Computed values

With transition-state theory with Eckart tunneling on PW6B95-D3(BJ)//ωB97X-D3(BJ), we obtain for the bimolecular gas-phase exchange TiBr$_{4}$ + Zn(C$_{2}$H$_{5}$)$_{2}$ → Ti(C$_{2}$H$_{5}$)Br$_{3}$ + Zn(C$_{2}$H$_{5}$)Br (remark: not checked against measurements; part of the path wasn't followed, so the barrier may be higher; overstated, as the saddle lies below the reactants) a log10 of the high-pressure-limit rate constant (cm³ molecule⁻¹ s⁻¹) at 100 °C of -14.2, a log10 of the high-pressure-limit rate constant (cm³ molecule⁻¹ s⁻¹) at 200 °C of -14.5, a log10 of the high-pressure-limit rate constant (cm³ molecule⁻¹ s⁻¹) at 300 °C of -14.6 and a log10 of the high-pressure-limit rate constant (cm³ molecule⁻¹ s⁻¹) at 400 °C of -14.6.

Calculations on the gas-phase reaction HfI4 + SiH(OSiH3)3 → Hf(Si(OSiH3)3)I3 + HI (second reactant: a molecular model of a hydride; surface modeled: silica) with transition-state theory with Eckart tunneling on ωB97M-V//ωB97X-D3(BJ) (remark: not checked against measurements; another of the model's groups binds in the highest saddle, which may lie too low) yield a log10 of the high-pressure-limit rate constant (cm³ molecule⁻¹ s⁻¹) at 100 °C of -40.7, a log10 of the high-pressure-limit rate constant (cm³ molecule⁻¹ s⁻¹) at 200 °C of -35.4, a log10 of the high-pressure-limit rate constant (cm³ molecule⁻¹ s⁻¹) at 300 °C of -31.8 and a log10 of the high-pressure-limit rate constant (cm³ molecule⁻¹ s⁻¹) at 400 °C of -29.3.

Calculations on the gas-phase oxidative-addition pathway from Co(CO)$_{2}$(NO) + HCl to CoHCl(CO)$_{2}$(NO) with transition-state theory with Eckart tunneling on PW6B95-D3(BJ)//ωB97X-D3(BJ) (remark: the same calculation in ωB97M-V missed its lab check on rates; spin-contaminated; may be far slower at low pressure) yield a log10 of the high-pressure-limit rate constant (cm³ molecule⁻¹ s⁻¹) at 100 °C of -16.7, a log10 of the high-pressure-limit rate constant (cm³ molecule⁻¹ s⁻¹) at 200 °C of -16.0, a log10 of the high-pressure-limit rate constant (cm³ molecule⁻¹ s⁻¹) at 300 °C of -15.5 and a log10 of the high-pressure-limit rate constant (cm³ molecule⁻¹ s⁻¹) at 400 °C of -15.1.

With transition-state theory with Eckart tunneling on r2SCAN-D4//ωB97X-D3(BJ), we obtain for the gas-phase oxidative addition Ir(EtCp) + H2O → IrH(EtCp)(OH) (remark: the same calculation in ωB97M-V missed its lab check on rates; needs a change of spin, so may be far slower; overstated, as the saddle lies below the reactants; may be far slower at low pressure; strong spin-orbit coupling is left out) a log10 of the high-pressure-limit rate constant (cm³ molecule⁻¹ s⁻¹) for the singlet pathway at 100 °C of -9.3, a log10 of the high-pressure-limit rate constant (cm³ molecule⁻¹ s⁻¹) for the singlet pathway at 200 °C of -9.2, a log10 of the high-pressure-limit rate constant (cm³ molecule⁻¹ s⁻¹) for the singlet pathway at 300 °C of -9.2 and a log10 of the high-pressure-limit rate constant (cm³ molecule⁻¹ s⁻¹) for the singlet pathway at 400 °C of -9.3.

Calculations on the gas-phase oxidative addition Pt(CH3)2(cod) + SiH4 → PtH(SiH3)(CH3)2(cod) (cod: 1,5-cyclooctadiene) with transition-state theory with Eckart tunneling on PBE0-D3(BJ)//ωB97X-D3(BJ) (remark: the same calculation in ωB97M-V missed its lab check on rates; may be far slower at low pressure) yield a log10 of the high-pressure-limit rate constant (cm³ molecule⁻¹ s⁻¹) at 100 °C of -22.0, a log10 of the high-pressure-limit rate constant (cm³ molecule⁻¹ s⁻¹) at 200 °C of -20.3, a log10 of the high-pressure-limit rate constant (cm³ molecule⁻¹ s⁻¹) at 300 °C of -19.1 and a log10 of the high-pressure-limit rate constant (cm³ molecule⁻¹ s⁻¹) at 400 °C of -18.3.

Calculations on the bimolecular gas-phase exchange MoO$_{2}$Cl$_{2}$ + AlH$_{3}$ → MoH(O)$_{2}$Cl + AlH$_{2}$Cl with transition-state theory with Eckart tunneling on CCSD(T)//ωB97X-D3(BJ) (remark: not checked against measurements; in ωB97M-V at 300 °C it's limited by collisions, so only an upper bound; overstated, as the saddle lies below the reactants; its basis overbinds saddles with such heavy atoms, so the barrier is probably too low) yield a log10 of the high-pressure-limit rate constant (cm³ molecule⁻¹ s⁻¹) at 100 °C of -9.4, a log10 of the high-pressure-limit rate constant (cm³ molecule⁻¹ s⁻¹) at 200 °C of -9.3, a log10 of the high-pressure-limit rate constant (cm³ molecule⁻¹ s⁻¹) at 300 °C of -9.4 and a log10 of the high-pressure-limit rate constant (cm³ molecule⁻¹ s⁻¹) at 400 °C of -9.7.

Calculations on the gas-phase reaction HfI4 + Si(OH)3(Si(OH)3) → Hf(Si(OH)3)I3 + SiI(OH)3 (second reactant: a molecular model of an oxygen vacancy, which is an Si-Si bond; surface modeled: silica) with transition-state theory with Eckart tunneling on r2SCAN-D4//ωB97X-D3(BJ) (remark: not checked against measurements; the pair has a much lower bound form, so the molecule may stay on the site instead; another of the model's groups binds in the highest saddle, which may lie too low) yield a log10 of the high-pressure-limit rate constant (cm³ molecule⁻¹ s⁻¹) at 100 °C of -27.0, a log10 of the high-pressure-limit rate constant (cm³ molecule⁻¹ s⁻¹) at 200 °C of -24.8, a log10 of the high-pressure-limit rate constant (cm³ molecule⁻¹ s⁻¹) at 300 °C of -23.3 and a log10 of the high-pressure-limit rate constant (cm³ molecule⁻¹ s⁻¹) at 400 °C of -22.2.

With transition-state theory with Eckart tunneling on ωB97M-V//ωB97X-D3(BJ), we obtain for the bimolecular gas-phase exchange ZnCl$_{2}$ + Si$_{2}$H$_{6}$ → ZnHCl + SiH$_{3}$SiH$_{2}$Cl (remark: not checked against measurements) a log10 of the high-pressure-limit rate constant (cm³ molecule⁻¹ s⁻¹) at 100 °C of -26.5, a log10 of the high-pressure-limit rate constant (cm³ molecule⁻¹ s⁻¹) at 200 °C of -23.7, a log10 of the high-pressure-limit rate constant (cm³ molecule⁻¹ s⁻¹) at 300 °C of -21.9 and a log10 of the high-pressure-limit rate constant (cm³ molecule⁻¹ s⁻¹) at 400 °C of -20.6.

With transition-state theory with Eckart tunneling on PBE0-D3(BJ)//ωB97X-D3(BJ), we obtain for the gas-phase reaction Hf(CH3)2Cp2 + Si(OH)(NH2)3 → Hf(OSi(NH2)3)(CH3)Cp2 + CH4 (second reactant: a molecular model of a silanol on nitride; surface modeled: silicon nitride) (remark: not checked against measurements) a log10 of the high-pressure-limit rate constant (cm³ molecule⁻¹ s⁻¹) at 100 °C of -18.6, a log10 of the high-pressure-limit rate constant (cm³ molecule⁻¹ s⁻¹) at 200 °C of -18.4, a log10 of the high-pressure-limit rate constant (cm³ molecule⁻¹ s⁻¹) at 300 °C of -18.3 and a log10 of the high-pressure-limit rate constant (cm³ molecule⁻¹ s⁻¹) at 400 °C of -18.2.

Calculations on the gas-phase silylation WH2Cp2 + SiH4 → WH2(SiH3)Cp + CpH with transition-state theory with Eckart tunneling on PBE0-D3(BJ)//ωB97X-D3(BJ) (remark: not checked against measurements; in ωB97M-V at 300 °C it's limited by the products' separation, so only an upper bound; a ground state's spin is unsure; needs a change of spin, so may be far slower; strong spin-orbit coupling is left out) yield a log10 of the high-pressure-limit rate constant (cm³ molecule⁻¹ s⁻¹) for the singlet pathway at 100 °C of -46.8, a log10 of the high-pressure-limit rate constant (cm³ molecule⁻¹ s⁻¹) for the singlet pathway at 200 °C of -38.0, a log10 of the high-pressure-limit rate constant (cm³ molecule⁻¹ s⁻¹) for the singlet pathway at 300 °C of -32.2 and a log10 of the high-pressure-limit rate constant (cm³ molecule⁻¹ s⁻¹) for the singlet pathway at 400 °C of -28.1.

Calculations on the gas-phase reaction Hf(CH3O)(MeCp)2(CH3) + SiH3NHSiH3 → Hf(N(SiH3)2)(CH3O)(MeCp)(CH3) + MeCpH (second reactant: a molecular model of an imide bridge; surface modeled: silicon nitride; MeCpH: 1-methylcyclopentadiene) with transition-state theory with Eckart tunneling on PBE0-D3(BJ)//ωB97X-D3(BJ) (remark: not checked against measurements) yield a log10 of the high-pressure-limit rate constant (cm³ molecule⁻¹ s⁻¹) at 100 °C of -30.7, a log10 of the high-pressure-limit rate constant (cm³ molecule⁻¹ s⁻¹) at 200 °C of -27.8, a log10 of the high-pressure-limit rate constant (cm³ molecule⁻¹ s⁻¹) at 300 °C of -25.8 and a log10 of the high-pressure-limit rate constant (cm³ molecule⁻¹ s⁻¹) at 400 °C of -24.4.

With transition-state theory with Eckart tunneling on PW6B95-D3(BJ)//ωB97X-D3(BJ), we obtain for the gas-phase insertion SiH2(CH3)2 + SiH2 → CH3SiH(CH3)SiH3 (remark: the same calculation in ωB97M-V missed its lab check on rates; in ωB97M-V at 300 °C it's limited by collisions, so only an upper bound; a lower saddle may exist; overstated, as the saddle lies below the reactants; may be far slower at low pressure) a log10 of the high-pressure-limit rate constant (cm³ molecule⁻¹ s⁻¹) at 100 °C of -9.3, a log10 of the high-pressure-limit rate constant (cm³ molecule⁻¹ s⁻¹) at 200 °C of -9.3, a log10 of the high-pressure-limit rate constant (cm³ molecule⁻¹ s⁻¹) at 300 °C of -9.2 and a log10 of the high-pressure-limit rate constant (cm³ molecule⁻¹ s⁻¹) at 400 °C of -9.2.

With transition-state theory with Eckart tunneling on r2SCAN-D4//ωB97X-D3(BJ), we obtain for the gas-phase ligand exchange CuCl + SiH(CH3)3 → CuH + SiCl(CH3)3 (remark: not checked against measurements; overstated, as the saddle lies below the reactants; the pair may be trapped as a complex) a log10 of the high-pressure-limit rate constant (cm³ molecule⁻¹ s⁻¹) at 100 °C of -9.7, a log10 of the high-pressure-limit rate constant (cm³ molecule⁻¹ s⁻¹) at 200 °C of -9.7, a log10 of the high-pressure-limit rate constant (cm³ molecule⁻¹ s⁻¹) at 300 °C of -9.7 and a log10 of the high-pressure-limit rate constant (cm³ molecule⁻¹ s⁻¹) at 400 °C of -9.8.

Calculations on the gas-phase ligand exchange Cu(dmap)2 + SiH2Cl2 → Cu(dmap)Cl + SiH2ClOCH(CH2N(CH3)2)(CH3) (dmap: 1-dimethylamino-2-propoxide) with transition-state theory with Eckart tunneling on PBE0-D3(BJ)//ωB97X-D3(BJ) (remark: not checked against measurements; overstated, as the saddle lies below the reactants) yield a log10 of the high-pressure-limit rate constant (cm³ molecule⁻¹ s⁻¹) at 100 °C of -10.1, a log10 of the high-pressure-limit rate constant (cm³ molecule⁻¹ s⁻¹) at 200 °C of -11.3, a log10 of the high-pressure-limit rate constant (cm³ molecule⁻¹ s⁻¹) at 300 °C of -12.1 and a log10 of the high-pressure-limit rate constant (cm³ molecule⁻¹ s⁻¹) at 400 °C of -12.7.

With transition-state theory with Eckart tunneling on CCSD(T)//ωB97X-D3(BJ), we obtain for the bimolecular gas-phase exchange SiHCl$_{3}$ + SiH$_{2}$I$_{2}$ → SiCl$_{3}$I + SiH$_{3}$I (remark: not checked against measurements; its basis overbinds saddles with such heavy atoms, so the barrier is probably too low) a log10 of the high-pressure-limit rate constant (cm³ molecule⁻¹ s⁻¹) at 100 °C of -43.7, a log10 of the high-pressure-limit rate constant (cm³ molecule⁻¹ s⁻¹) at 200 °C of -37.6, a log10 of the high-pressure-limit rate constant (cm³ molecule⁻¹ s⁻¹) at 300 °C of -33.6 and a log10 of the high-pressure-limit rate constant (cm³ molecule⁻¹ s⁻¹) at 400 °C of -30.8.

Calculations on the gas-phase oxidative-addition reaction [Ir(acac)(CO)] + CH$_{4}$ → [IrH(acac)(CH$_{3}$)(CO)] (acac: acetylacetonate) with transition-state theory with Eckart tunneling on r2SCAN-D4//ωB97X-D3(BJ) (remark: the same calculation in ωB97M-V missed its lab check on rates; in ωB97M-V at 300 °C it's limited by collisions, so only an upper bound; overstated, as the saddle lies below the reactants; may be far slower at low pressure) yield a log10 of the high-pressure-limit rate constant (cm³ molecule⁻¹ s⁻¹) at 100 °C of -9.2, a log10 of the high-pressure-limit rate constant (cm³ molecule⁻¹ s⁻¹) at 200 °C of -9.2, a log10 of the high-pressure-limit rate constant (cm³ molecule⁻¹ s⁻¹) at 300 °C of -9.2 and a log10 of the high-pressure-limit rate constant (cm³ molecule⁻¹ s⁻¹) at 400 °C of -9.1.

Calculations on the gas-phase ligand exchange MoF6 + TiCl4 → MoClF5 + TiCl3F with transition-state theory with Eckart tunneling on ωB97M-V//ωB97X-D3(BJ) (ωB97X-V for some structures) (remark: not checked against measurements) yield a log10 of the high-pressure-limit rate constant (cm³ molecule⁻¹ s⁻¹) at 100 °C of -21.1, a log10 of the high-pressure-limit rate constant (cm³ molecule⁻¹ s⁻¹) at 200 °C of -19.7, a log10 of the high-pressure-limit rate constant (cm³ molecule⁻¹ s⁻¹) at 300 °C of -18.8 and a log10 of the high-pressure-limit rate constant (cm³ molecule⁻¹ s⁻¹) at 400 °C of -18.2.

With transition-state theory with Eckart tunneling on PW6B95-D3(BJ)//ωB97X-D3(BJ), we obtain for the gas-phase reaction HfCpCl3 + Si(OH)(NH2)3 → Hf(OSi(NH2)3)Cl3 + CpH (second reactant: a molecular model of a silanol on nitride; surface modeled: silicon nitride) (remark: not checked against measurements; another of the model's groups binds in the highest saddle, which may lie too low) a log10 of the high-pressure-limit rate constant (cm³ molecule⁻¹ s⁻¹) at 100 °C of -20.1, a log10 of the high-pressure-limit rate constant (cm³ molecule⁻¹ s⁻¹) at 200 °C of -19.6, a log10 of the high-pressure-limit rate constant (cm³ molecule⁻¹ s⁻¹) at 300 °C of -19.2 and a log10 of the high-pressure-limit rate constant (cm³ molecule⁻¹ s⁻¹) at 400 °C of -18.9.

With transition-state theory with Eckart tunneling on CCSD(T)//ωB97X-D3(BJ), we obtain for the reaction of SiH$_{2}$Cl$_{2}$ with N$_{2}$H$_{4}$ to form SiHCl$_{2}$NHNH$_{2}$ and H$_{2}$ in the gas phase (remark: the same calculation in ωB97M-V missed its lab check on rates) a log10 of the high-pressure-limit rate constant (cm³ molecule⁻¹ s⁻¹) at 100 °C of -32.9, a log10 of the high-pressure-limit rate constant (cm³ molecule⁻¹ s⁻¹) at 200 °C of -29.1, a log10 of the high-pressure-limit rate constant (cm³ molecule⁻¹ s⁻¹) at 300 °C of -26.5 and a log10 of the high-pressure-limit rate constant (cm³ molecule⁻¹ s⁻¹) at 400 °C of -24.6.

With transition-state theory with Eckart tunneling on PBE0-D3(BJ)//ωB97X-D3(BJ), we obtain for the gas-phase ligand exchange SiH3N(CH3)2 + AlH(CH3)2 → SiH4 + Al(N(CH3)2)(CH3)2 (remark: not checked against measurements; overstated, as the saddle lies below the reactants) a log10 of the high-pressure-limit rate constant (cm³ molecule⁻¹ s⁻¹) at 100 °C of -9.6, a log10 of the high-pressure-limit rate constant (cm³ molecule⁻¹ s⁻¹) at 200 °C of -10.6, a log10 of the high-pressure-limit rate constant (cm³ molecule⁻¹ s⁻¹) at 300 °C of -11.4 and a log10 of the high-pressure-limit rate constant (cm³ molecule⁻¹ s⁻¹) at 400 °C of -12.0.

With transition-state theory with Eckart tunneling on ωB97M-V//ωB97X-D3(BJ), we obtain for the gas-phase reaction Hf(CH3)2Cp2 + Si(NH2)4 → Hf(CH3)(NH2)Cp2 + Si(CH3)(NH2)3 (second reactant: a molecular model of an amino group; surface modeled: silicon nitride) (remark: not checked against measurements; another of the model's groups binds in the highest saddle, which may lie too low) a log10 of the high-pressure-limit rate constant (cm³ molecule⁻¹ s⁻¹) at 100 °C of -29.5, a log10 of the high-pressure-limit rate constant (cm³ molecule⁻¹ s⁻¹) at 200 °C of -26.9, a log10 of the high-pressure-limit rate constant (cm³ molecule⁻¹ s⁻¹) at 300 °C of -25.1 and a log10 of the high-pressure-limit rate constant (cm³ molecule⁻¹ s⁻¹) at 400 °C of -23.9.

Calculations on the addition MoO$_{2}$Cl$_{2}$(g) + HI(g) → MoO(OH)Cl$_{2}$I(g) with transition-state theory with Eckart tunneling on ωB97M-V//ωB97X-D3(BJ) (remark: not checked against measurements; may be far slower at low pressure) yield a log10 of the high-pressure-limit rate constant (cm³ molecule⁻¹ s⁻¹) at 100 °C of -23.3, a log10 of the high-pressure-limit rate constant (cm³ molecule⁻¹ s⁻¹) at 200 °C of -21.3, a log10 of the high-pressure-limit rate constant (cm³ molecule⁻¹ s⁻¹) at 300 °C of -19.9 and a log10 of the high-pressure-limit rate constant (cm³ molecule⁻¹ s⁻¹) at 400 °C of -19.0.

With transition-state theory with Eckart tunneling on CCSD(T)//ωB97X-D3(BJ), we obtain for the reaction of MoOF$_{4}$ with HI to form MoOF$_{3}$I and HF in the gas phase (remark: the same calculation in ωB97M-V missed its lab check on rates; part of the path wasn't followed, so the barrier may be higher; its basis overbinds saddles with such heavy atoms, so the barrier is probably too low) a log10 of the high-pressure-limit rate constant (cm³ molecule⁻¹ s⁻¹) at 100 °C of -20.7, a log10 of the high-pressure-limit rate constant (cm³ molecule⁻¹ s⁻¹) at 200 °C of -19.1, a log10 of the high-pressure-limit rate constant (cm³ molecule⁻¹ s⁻¹) at 300 °C of -18.0 and a log10 of the high-pressure-limit rate constant (cm³ molecule⁻¹ s⁻¹) at 400 °C of -17.2.

With transition-state theory with Eckart tunneling on CCSD(T)//ωB97X-D3(BJ), we obtain for the gas-phase insertion reaction of SiH$_{2}$ with Al(CH$_{3}$)$_{2}$Cl giving Al(SiH$_{2}$Cl)(CH$_{3}$)$_{2}$ (remark: the same calculation in ωB97M-V missed its lab check on rates; in ωB97M-V at 300 °C it's limited by collisions, so only an upper bound; overstated, as the saddle lies below the reactants; may be far slower at low pressure) a log10 of the high-pressure-limit rate constant (cm³ molecule⁻¹ s⁻¹) at 100 °C of -9.3, a log10 of the high-pressure-limit rate constant (cm³ molecule⁻¹ s⁻¹) at 200 °C of -9.3, a log10 of the high-pressure-limit rate constant (cm³ molecule⁻¹ s⁻¹) at 300 °C of -9.2 and a log10 of the high-pressure-limit rate constant (cm³ molecule⁻¹ s⁻¹) at 400 °C of -9.2.

Calculations on the gas-phase reaction WF6 + Si(NH2)(OSiH3)3 → W(NHSi(OSiH3)3)F5 + HF (second reactant: a molecular model of an amino group on oxide; surface modeled: silicon oxynitride) with transition-state theory with Eckart tunneling on PBE0-D3(BJ)//ωB97X-D3(BJ) (remark: not checked against measurements) yield a log10 of the high-pressure-limit rate constant (cm³ molecule⁻¹ s⁻¹) at 100 °C of -28.8, a log10 of the high-pressure-limit rate constant (cm³ molecule⁻¹ s⁻¹) at 200 °C of -26.2, a log10 of the high-pressure-limit rate constant (cm³ molecule⁻¹ s⁻¹) at 300 °C of -24.5 and a log10 of the high-pressure-limit rate constant (cm³ molecule⁻¹ s⁻¹) at 400 °C of -23.3.

With transition-state theory with Eckart tunneling on ωB97M-V//ωB97X-D3(BJ), we obtain for the gas-phase ligand-exchange reaction HfI$_{4}$ + SiH$_{3}$N(CH$_{3}$)$_{2}$ → Hf(N(CH$_{3}$)$_{2}$)I3 + SiH$_{3}$I (remark: not checked against measurements) a log10 of the high-pressure-limit rate constant (cm³ molecule⁻¹ s⁻¹) at 100 °C of -20.5, a log10 of the high-pressure-limit rate constant (cm³ molecule⁻¹ s⁻¹) at 200 °C of -19.4, a log10 of the high-pressure-limit rate constant (cm³ molecule⁻¹ s⁻¹) at 300 °C of -18.7 and a log10 of the high-pressure-limit rate constant (cm³ molecule⁻¹ s⁻¹) at 400 °C of -18.2.

With transition-state theory with Eckart tunneling on PW6B95-D3(BJ)//ωB97X-D3(BJ), we obtain for the gas-phase silylation Ti(N(CH3)2)2Cl2 + SiH4 → Ti(N(CH3)2)(SiH3)Cl2 + HN(CH3)2 (remark: not checked against measurements) a log10 of the high-pressure-limit rate constant (cm³ molecule⁻¹ s⁻¹) at 100 °C of -33.0, a log10 of the high-pressure-limit rate constant (cm³ molecule⁻¹ s⁻¹) at 200 °C of -29.0, a log10 of the high-pressure-limit rate constant (cm³ molecule⁻¹ s⁻¹) at 300 °C of -26.3 and a log10 of the high-pressure-limit rate constant (cm³ molecule⁻¹ s⁻¹) at 400 °C of -24.3.

With transition-state theory with Eckart tunneling on CCSD(T)//ωB97X-D3(BJ), we obtain for the reaction of WOCl$_{4}$ with HI to form WOCl$_{3}$I and HCl in the gas phase (remark: the same calculation in ωB97M-V missed its lab check on rates; its basis overbinds saddles with such heavy atoms, so the barrier is probably too low) a log10 of the high-pressure-limit rate constant (cm³ molecule⁻¹ s⁻¹) at 100 °C of -19.6, a log10 of the high-pressure-limit rate constant (cm³ molecule⁻¹ s⁻¹) at 200 °C of -18.3, a log10 of the high-pressure-limit rate constant (cm³ molecule⁻¹ s⁻¹) at 300 °C of -17.4 and a log10 of the high-pressure-limit rate constant (cm³ molecule⁻¹ s⁻¹) at 400 °C of -16.7.

With transition-state theory with Eckart tunneling on r2SCAN-D4//ωB97X-D3(BJ), we obtain for the gas-phase protolysis ZrCl4 + CH3OH → Zr(CH3O)Cl3 + HCl (remark: the same calculation in ωB97M-V missed its lab check on rates) a log10 of the high-pressure-limit rate constant (cm³ molecule⁻¹ s⁻¹) at 100 °C of -13.0, a log10 of the high-pressure-limit rate constant (cm³ molecule⁻¹ s⁻¹) at 200 °C of -13.2, a log10 of the high-pressure-limit rate constant (cm³ molecule⁻¹ s⁻¹) at 300 °C of -13.2 and a log10 of the high-pressure-limit rate constant (cm³ molecule⁻¹ s⁻¹) at 400 °C of -13.3.

With transition-state theory with Eckart tunneling on PW6B95-D3(BJ)//ωB97X-D3(BJ), we obtain for the protonolysis channel of the gas-phase MoF$_{6}$ + CH$_{3}$CH(CH$_{3}$)OH reaction leading to Mo(CH$_{3}$CH(CH$_{3}$)O)F$_{5}$ + HF (remark: the same calculation in ωB97M-V missed its lab check on rates) a log10 of the high-pressure-limit rate constant (cm³ molecule⁻¹ s⁻¹) at 100 °C of -20.7, a log10 of the high-pressure-limit rate constant (cm³ molecule⁻¹ s⁻¹) at 200 °C of -19.6, a log10 of the high-pressure-limit rate constant (cm³ molecule⁻¹ s⁻¹) at 300 °C of -18.8 and a log10 of the high-pressure-limit rate constant (cm³ molecule⁻¹ s⁻¹) at 400 °C of -18.3.

With transition-state theory with Eckart tunneling on ωB97M-V//ωB97X-D3(BJ), we obtain for the gas-phase ligand exchange MoH2Cp2 + Al(CH3)2Cl → MoHCp2Cl + AlH(CH3)2 (remark: not checked against measurements) a log10 of the high-pressure-limit rate constant (cm³ molecule⁻¹ s⁻¹) at 100 °C of -28.9, a log10 of the high-pressure-limit rate constant (cm³ molecule⁻¹ s⁻¹) at 200 °C of -26.1, a log10 of the high-pressure-limit rate constant (cm³ molecule⁻¹ s⁻¹) at 300 °C of -24.3 and a log10 of the high-pressure-limit rate constant (cm³ molecule⁻¹ s⁻¹) at 400 °C of -22.9.

With transition-state theory with Eckart tunneling on PW6B95-D3(BJ)//ωB97X-D3(BJ), we obtain for the bimolecular gas-phase exchange ZrF$_{4}$ + SiH$_{2}$Cl$_{2}$ → ZrClF$_{3}$ + SiH$_{2}$ClF (remark: not checked against measurements) a log10 of the high-pressure-limit rate constant (cm³ molecule⁻¹ s⁻¹) at 100 °C of -18.6, a log10 of the high-pressure-limit rate constant (cm³ molecule⁻¹ s⁻¹) at 200 °C of -17.7, a log10 of the high-pressure-limit rate constant (cm³ molecule⁻¹ s⁻¹) at 300 °C of -17.1 and a log10 of the high-pressure-limit rate constant (cm³ molecule⁻¹ s⁻¹) at 400 °C of -16.6.